Computed values

Q: What does r²SCAN+rVV10 give for CF2 adsorbed on Ge(110), with one H on each top Ge atom (coverage 0.74 per nm², reacted: CHF2 (with H from the surface, on Ge)) (remark: not checked against measurements; other products may be lower)?
A: The reactive adsorption energy E_ads vs. gas-phase adsorbate (more negative = stronger binding) is -2.66 eV.